With PBE, we obtain for a CoNiCu(010) slab (Imm2) (film 7.2 angstroms in thickness) a DOS within ~0.2 eV of EF of 1.239 states/eV per atom, a degree of spin polarisation around EF of -73.63 % and a maximum atom-resolved spin moment of 1.925 μ_B.
With PBE, we obtain for Se substituting for C in Nb2WCN2 (P3m1) (1 in 4) a lattice parameter along the a axis of 2.997 Å, a c-axis lattice parameter of 8.777 Å, a ⟨dNN⟩ (dopant site, 6-fold coordination) of 2.396 Å and an atomic volume change ΔΩ/Ω0 of 4.865 %.
With r2SCAN, we obtain for Hf2CN (P4/mmm) a calculated energy gap of 0.00 eV.
With PBE+D3(BJ), we obtain for the Bi(W) defect (next to 3 S and 3 Se) in ordered WS0.5Se1.5 (P3m1) (substituted fraction x = 1/8) a substitutional energy of 5.08 eV.